Calculations on foordite SnNb$_2$O$_6$ with HSE06, on the structure from r2SCANh yield an optical dielectric constant ε$_∞$ calculated with HSE06 of 5.71.
Calculations on Ba$_3$SiO$_5$ in I4/mcm with HSE06, on the structure from r2SCAN+rVV10 yield an optical dielectric constant ε$_∞$ calculated with HSE06 of 3.44.
Calculations on Ti$_3$Sn$_7$O$_{20}$ in Cmmm with HSE06, on the structure from r2SCAN yield an optical dielectric constant ε$_∞$ calculated with HSE06 of 4.43.
Calculations on KBaGdWO6 in F-43m with HSE06, on the structure from r2SCAN yield an optical dielectric constant ε$_∞$ calculated with HSE06 of 4.12.
With HSE06, on the structure from r2SCAN, we obtain for orthorhombic perovskite ScAlO$_3$ an optical dielectric constant ε$_∞$ calculated with HSE06 of 3.88.
Calculations on MgV$_2$O$_5$ in Cmcm with HSE06, on the structure from r2SCAN+U yield an optical dielectric constant ε$_∞$ calculated with HSE06 of 3.40.
With HSE06, on the structure from r2SCAN, we obtain for Ba$_2$YAgO$_4$ in P4/mmm an optical dielectric constant ε$_∞$ calculated with HSE06 of 3.84.
With HSE06, on the structure from r2SCAN, we obtain for tetragonal SrHfO$_3$ an optical dielectric constant ε$_∞$ calculated with HSE06 of 3.88.
With HSE06, on the structure from r2SCAN, we obtain for ZrGeO$_4$ in I4$_1$/amd an optical dielectric constant ε$_∞$ calculated with HSE06 of 3.92.
With HSE06, on the structure from r2SCAN, we obtain for La$_3$InO$_6$ in Cmc2$_1$ an optical dielectric constant ε$_∞$ calculated with HSE06 of 3.93.
With HSE06, on the structure from r2SCAN+rVV10, we obtain for Ca$_6$TiO$_8$ in Fm$\bar{3}$m an optical dielectric constant ε$_∞$ calculated with HSE06 of 3.36.
With HSE06, on the structure from r2SCAN, we obtain for LaBN$_2$ in P$\bar{1}$ an optical dielectric constant ε$_∞$ calculated with HSE06 of 5.82.
Calculations on alpha-AgGaO$_2$ with HSE06, on the structure from r2SCANh yield an optical dielectric constant ε$_∞$ calculated with HSE06 of 5.07.
Calculations on double perovskite NiMnIn$_2$O$_6$ with HSE06, on the structure from r2SCAN+U yield an optical dielectric constant ε$_∞$ calculated with HSE06 of 5.72.
With HSE06, on the structure from r2SCAN, we obtain for Hf$_3$SnO$_8$ in P2 an optical dielectric constant ε$_∞$ calculated with HSE06 of 4.08.
With HSE06, on the structure from r2SCAN, we obtain for GdScO$_3$ in Pnma an optical dielectric constant ε$_∞$ calculated with HSE06 of 4.21.